Compound	System	Functional	Remark	Result
AlN (wurtzite), Be content 12.5% and Ge content 12.5% of cation sites	stress-free, one quasi-random Al36Be6Ge6N48 cell, lowest unconstrained path found for polarization reversal in 48 formula units	r²SCAN+rVV10	-	volume per cation site (at the transition state) 20.66 Å³; c/a ratio (at the transition state) 1.621; calculated band gap (at the transition state) 3.2 eV
AlN (wurtzite), Mg content 16.7% and Si content 16.7% of cation sites	(0001) film at -3% biaxial strain, one quasi-random Al32Mg8Si8N48 cell, lowest unconstrained path found for polarization reversal in 48 formula units	r²SCAN+rVV10	-	volume per cation site (at the transition state) 20.48 Å³; c/a ratio (at the transition state) 1.712; calculated band gap (at the transition state) 2.9 eV
tetragonal (P42/nmc) HfO2 with Gd on 12.5% of the cation sites and compensating vacancies on 3.12% of the O sites	clamped to the polar phase's (111) plane at 0% biaxial strain, in its own lowest orientation, one quasi-random Hf28Gd4O62 cell	r²SCAN+rVV10	the tetragonal cell is distorted, and is tetragonal only on average	volume per cation site 33.69 Å³; mean in-plane stress (positive if tensile) 1.0 GPa
wurtzite AlN with Mg on 37.5% of the cation sites and Mo on 12.5% of the cation sites	stress-free, one quasi-random Al24Mg18Mo6N48 cell, uniform polarization reversal through the layered hexagonal structure	r²SCAN+rVV10	an electronic state is unsure	volume per cation site (at the transition state) 22.35 Å³; c/a ratio (at the transition state) 1.399